Computed values

| compound | space group | case | theory | ΔH$_{sol}$(Sr on Hf site) [eV] | Hf-site substitutional solution enthalpy of Sr at solute saturation [eV] | relaxation volume of Sr on the Hf site [Å³] |
|---|---|---|---|---|---|---|
| monoclinic C2 Hf2 Nb1 | #15 | single strontium impurity atom | GGA-PBEsol | 3.61 | 3.61 | 8.1 |